First-principles data

formula	space group	case	theory	remark	result
amorphous Ga-Zn oxide (Ga:Zn = 1:2)	-	O atom (bonded to 1 Ga and 3 Zn; 2.51 Å from the defect) at interstitial H (charge +1; as a hydroxyl; nearest metals Zn at 2.5 Å, Zn at 2.5 Å, Zn at 2.5 Å, Zn at 2.8 Å and Zn at 2.8 Å)	HSE06 on r2SCAN geometries	such values missed their lab check; a learned potential made the glass	¹⁷O C_Q -2.98 MHz
near-interface Si dangling bond with one Ge and two Si back-bonds at SiO2-covered Si0.75Ge0.25(110) strained to Si	-	0.8 Å into the Si0.75Ge0.25 from interface 2, total charge 0, reaction: Si• + HF → Si-F + H	HISS + transition-state theory with a kT/h prefactor	one path at one site in one model; the released atom ends up bonded, not free; not checked against measurements	log10(kf/s⁻¹) with zero-point energy correction at 125 °C -4.2; log10(kf/s⁻¹) with zero-point energy correction at 400 °C 3.0; log10 kr (s⁻¹, ZPE-corrected, T = 125 °C) -3.7; log10 kr (s⁻¹, ZPE-corrected, T = 400 °C) 3.3
hexagonal germanium dioxide	-	F substituting for O neighboring Y substituting for Ge, q = -2	r2SCAN	such values missed their lab check	initial-state O 1s core-level binding energy shift relative to the pristine crystal for an atom 3.3 Å from the defect center -0.98 eV; initial-state O 1s BE shift vs. pristine bulk (one atom at 3.4 Å from the defect center, lower-valued of 2 distinct environments there) -1.91 eV; O 1s BE shift vs. defect-free bulk in the initial-state approximation (single atom 3.4 Å from the defect centre, higher-valued of 2 environments at this distance) -1.78 eV; O 1s EB(defective) − EB(pristine), initial state only, single atom, 3rd highest value of 3 kinds of site at 3.5 Å from the defect centre -1.43 eV; O 1s BE shift vs. defect-free bulk in the initial-state approximation (single atom 3.5 Å from the defect centre, 2nd highest in value of 3 environments at this distance) -1.24 eV; initial-state ΔEB(O 1s), defective minus perfect crystal, for a single atom 3.5 Å from the defect centre (highest signed value of 3 site types there) -1.02 eV
amorphous SiO2 on amorphous InGaZnO4	-	O atom (bonded to 1 Ga at 1.94 Å and 3 Zn at 1.98 to 2.09 Å; 2.9 Å from the defect's centre; 2.2 Å into the amorphous InGaZnO4 from the interface) at interstitial O (charge -2; 1.8 Å into the amorphous InGaZnO4 from the interface) in a stack	PBEsol ΔSCF on HSE06 geometries	atoms' shifts narrowly missed their lab check; one small model of the interface; includes a wider rearrangement of the stack	ΔBE(O 1s) vs. the interior mean of defect-free amorphous InGaZnO4 0.02 eV; O 1s core-level shift in the initial-state approximation, relative to the average for atoms inside the amorphous InGaZnO4 in the absence of the defect -0.07 eV; final-state relaxation component of the oxygen 1s photoemission shift from the average line inside the amorphous InGaZnO4 before the defect is introduced 0.09 eV
adsorbate-free α-Al2O3(0001)	-	band of the antisymmetric Mo-F stretch of F bonded to Mo (one mode per cell) at the reacting site after the step MoF6 → MoF5* + F*, in-plane cell area of 1.4 nm²	r2SCAN+rVV10	not checked against measurements; the product may have lower forms; less sure, as it couples to atoms that were held	IIR per cell (E ⊥ surface) 0.0 km/mol
second intermediate in the aqueous cleavage of the Si-O bond of SiF3-OSi(NH2)3 (a cluster model of silicon oxynitride) by H3PO4	-	3 further explicit waters, etchant at 1 mol/L, associative path; at this point: adduct	ωB97M-V/SMD//B3LYP-D4	-	Wiberg index of the scissile Si–O bond to the leaving group 0.54; IAO partial charge of the central Si 1.94 e; IAO charge q(O) of the leaving atom -0.99 e
SiO2 on the polar faces of 4H-SiC	-	Si dangling bond (backed by three O) with As in place of the Si (charge 0; 4.7 Å into the amorphous SiO2 from the interface at the Si face (0001) of 4H-SiC; nearest its centre are As at 0.0 Å, O at 1.7 Å and O at 1.8 Å) in a stack	PBEsol on HSE06 geometries	atoms' shifts narrowly missed their lab check; one small model of the interface	defect-induced O 1s BE shift in the initial-state approximation (one atom, 1.7 Å from the defect center) 0.18 eV; initial-state O 1s core-level shift (CLS) in binding energy due to the defect for a single atom at 1.8 Å from its centre (lower in value of 2 inequivalent sites there) -0.02 eV; initial-state O 1s core-level shift (CLS) in binding energy due to the defect for a single atom at 1.8 Å from its centre (higher in value of 2 inequivalent sites there) 0.10 eV; defect-induced O 1s BE shift in the initial-state approximation (one atom, 2.7 Å from the defect center) 0.09 eV; defect-induced Si 2p BE shift in the initial-state approximation (one atom, 2.9 Å from the defect center) -0.05 eV; defect-induced Si 2p BE shift in the initial-state approximation (one atom, 3.0 Å from the defect center) -0.04 eV
substitutional Ru on the Co sublattice at the Σ9 (221)[1-10] symmetric tilt boundary of CaF2-type CoSi2	-	one solute per 1.27 nm² of boundary area	r2SCAN	not checked against measurements	lowest segregation energy, referenced to a substitutional site in bulk CoSi2 (negative values favour segregation) -0.80 eV
amorphous InGaZnO_x (In/Ga/Zn molar ratio 2/1/3)	-	O atom (bonded to 1 In, 1 Ga and 2 Zn; 3.50 Å from the defect) at two interstitial H from a split H2 (charge 0; as one H on metal and a hydroxyl; the metals nearest to either H are Zn at 1.7 Å, Zn at 1.8 Å, Zn at 2.2 Å, In at 2.6 Å and In at 2.8 Å)	HSE06 on r2SCAN geometries	such values missed their lab check; a learned potential made the glass; the sign means little, as η is near 1	¹⁷O C_Q -2.12 MHz
HfF4(-111)	-	reaction HfCl3* + F* + HCl(g) → HfCl4* + HF(g) at a top Hf atom (originally bonded to 6 F), 1.78 nm² cell	r2SCAN+rVV10	not checked against measurements; a state may be metastable	reaction energy ΔE for taking up the ligand 0.86 eV
periclase (magnesium oxide)	-	F substituting for O neighboring a vacancy on the Mg sublattice, charge +2, spin 3/2, about C2v symmetry, nucleus: O with 5 Mg at 2.13 to 2.25 Å, 2.96 Å from the atom with the most spin	DD-PBE0 on HSE06 geometries	HSE06, which gave the structure, may spread the hole too far	¹⁷O A_iso -17.1 MHz; anisotropic part b of the ¹⁷O hyperfine interaction (A∥ = a_iso + 2b) -40.1 MHz; nuclear quadrupole coupling constant of ¹⁷O -15.3 MHz; spin density integrated over the atom's Voronoi cell 0.822 electrons
ZrSiO4	I41/amd	N on O's site, charge +2, spin 1/2, about C1 symmetry, nucleus: O with 1 N at 1.40 Å, 1 Si at 1.78 Å and 2 Zr at 2.45 to 2.53 Å, 1.4 Å from the atom with the most spin	HSE06	a lower, rearranged state exists	principal component of A(¹⁷O) with the smallest absolute value 0.59 MHz; intermediate-magnitude principal value of the ¹⁷O hyperfine tensor -3.98 MHz; ¹⁷O principal hyperfine coupling constant (largest in magnitude) -47.5 MHz; core contribution to the ¹⁷O Fermi contact term 9.24 MHz
RhSi (rhodium silicide)	Pnma, No. 62	Ni substituting for Rh, chemical-potential range limited by precipitation of the pure elements or by vacancies forming spontaneously, without other compounds as competing phases	optB86b-vdW on r2SCAN geometries	not checked against measurements	dissolution energy of Ni from bulk Ni (Rh-rich) 0.66 eV; dissolution energy of Ni from bulk Ni (Si-rich) -0.91 eV
pristine In0.5Ga0.5As(110)	-	C atom (bonded to H and 2 C) of intact adsorbed acetylacetone (enol), adsorbate coverage of 0.69 per nm²	PBEsol ΔSCF on r2SCAN+rVV10 geometries	its lab check passed, but had no case like this; the alloy is an ordered stand-in; less sure, as electrons probably drifted into a level that the hole pulls down	binding energy Eb of the carbon 1s level with respect to the vacuum level of the surface without adsorbates (calibrated to one measured line) 289.93 eV
Ge(111) surface with each topmost Ge atom bonded to one H atom	-	etch step (*Ge)2GeF2 + HF(g) + HF(g) → (*Ge)GeF3 + *GeH + HF(g) (HF breaking the Ge-Ge back bond, with a second HF as the proton's relay; once the site has reacted with 1 HF), simulation cell of 1.25 nm²	rev-vdW-DF2//r2SCAN+rVV10	not checked against measurements	ΔE_ads of the co-adsorbed reactant pair (negative if favorable) -0.90 eV; ΔE_rxn with reactants and products at infinite separation 0.01 eV; ΔE_rxn from isolated reactants to adsorbed products (before desorption) -0.30 eV; desorption energy of the gas-phase product 0.31 eV
amorphous Ga-Zn oxide (Ga:Zn = 2:1)	-	O atom (bonded to 2 Ga; to 2 Ga and 1 Zn without the defect; 1.68 Å from the defect) at interstitial H (charge +1; as a hydroxyl; nearest metals Ga at 2.3 Å, Ga at 2.4 Å, Ga at 2.6 Å, Ga at 3.3 Å and Ga at 3.3 Å)	LAK on r2SCAN geometries	such values missed their lab check; a learned potential made the glass	¹⁷O C_Q -4.60 MHz
clean C54-TiSi2(001) slab	-	surface Ti atom (bonded to 7 Si, and to S of the adsorbate; 0.1 Å below the adsorbate-free surface's top heavy atom) beside adsorbed atomic S, adsorbate coverage of 0.64 per nm²	r2SCAN ΔSCF on r2SCAN+rVV10 geometries	its lab check passed, but had no case like this; the thin slab distorts; the surface is metastable, as it has a lower form; its calibration, in a metal, may not carry over	Ti 2p3/2 binding energy (referenced to the Fermi level, calibrated to one measured line) 453.85 eV
amorphous ternary oxide containing indium and gallium in a mole ratio of 2 to 1	-	O atom (neighbours Ga at 1.81 Å (which has 4 O), In at 2.05 Å (6 O), In at 2.08 Å (6 O); 3.52 Å from the defect) at an O vacancy (charge +2; the missing O was bonded to 2 In and 1 Ga; nearest metals Ga at 1.9 Å, In at 2.5 Å, In at 2.8 Å, In at 3.2 Å and In at 3.6 Å), smeared by 1 eV, energy axis anchored to the peak position measured for ZnO	LAK with a full core hole on r2SCAN geometries	such values missed their lab check; a learned potential made the glass; includes a lasting rearrangement of the glass	rising-edge energy at 0.25 Mb in the O K-edge absorption spectrum 532.47 eV; E_centroid (O K-edge XAS, 528–548 eV) 538.96 eV; oxygen K-edge absorption peak energy (1st of 2 peaks) 534.0 eV; energy of the 2nd of 2 maxima in the oxygen K-edge X-ray absorption spectrum 537.6 eV
hydroxylated monoclinic HfO2(001), with 7.6 bridging OH per nm²	-	N atom (in C4H13HfN2O; bonded to 2 C and Hf; one of 2 alike) of the adsorbed product of the step O-Hf(NMe2)3* + H2O → O-Hf(NMe2)2(OH)* + HNMe2 (earlier: Hf(NMe2)4 binds at O-H and loses NMe2 as HNMe2), coverage 0.95 per nm²	PBEsol ΔSCF on r2SCAN+rVV10 geometries	its lab check passed, but had no case like this; the product may have lower forms	binding energy Eb of the nitrogen 1s level with respect to the vacuum level of the surface without adsorbates (calibrated to one measured line) 402.61 eV
[Sn(C2H3N3)2(H2O)3]2+ (solvent: water)	-	roughly square pyramidal, singlet, ligand bound by 2 ring N, protonated at ring N ×2; ligand, in any protonation state: 1,2,4-triazole	ωB97M-V/SMD//B3LYP-D4 with no outer waters	-	lowest Wiberg bond order from Sn to the ligand's ring N 0.38; highest Wiberg bond order from Sn to the ligand's ring N 0.43; smallest WBI between Sn and a coordinated water molecule 0.14; greatest Sn–Ow Wiberg index among the water ligands 0.27
zinc blende gallium arsenide	F-43m, No. 216	Ga-on-As antisite neighboring Si substituting for As, charge 0, spin 1/2, about C1 symmetry, nucleus: As with 4 Ga at 2.45 to 2.47 Å, 4.04 Å from the atom with the most spin	HSE06	sensitive to the k-mesh; the isotropic part lacks core polarization; in a test radical the isotropic part was over 25% off the all-electron value	⁷⁵As isotropic hyperfine coupling constant a_iso 31.9 MHz; ⁷⁵As anisotropic HFCC (A∥ − A_iso)/2 23.1 MHz
Ti2AlC	P63/mmc, No. 194	Li diffusing by the vacancy mechanism, Al-site substitutional–vacancy pair, vacancy also on the Al site	RPBE on r2SCAN geometries	not checked against measurements; a structure wasn't relaxed in its final electronic state; activation energies built on it missed their lab check	Em in the (001) plane 0.75 eV; energy of the highest solute–vacancy exchange transition state above the lowest-energy solute–vacancy pair 0.45 eV
IrCl3 + SiH2Cl2 → Ir(SiH2Cl)Cl4 (gas phase, oxidative addition)	-	-	ωB97X-D3(BJ)	a species has a lower, rearranged form; an atom bridges the metal and another atom in the product	Ir Hirshfeld charge (product) 0.28 e
amorphous ternary oxide containing indium and zinc in a mole ratio of 1 to 2	-	O atom (neighbours Zn at 1.98 Å (which has 4 O), In at 2.06 Å (5 O), In at 2.10 Å (5 O); 2.53 Å from the defect) at an O vacancy (charge 0; the missing O was bonded to 2 In and 2 Zn; nearest metals In at 2.0 Å, Zn at 2.0 Å, Zn at 2.1 Å, In at 2.4 Å and Zn at 3.4 Å)	r2SCAN with a full core hole	such values missed their lab check; a learned potential made the glass; it may ionize in a larger cell	shift in the O K-edge absorption threshold with respect to the same atom without the defect -0.08 eV; shift in the center of gravity of the O K-edge absorption relative to the same atom without the defect -0.12 eV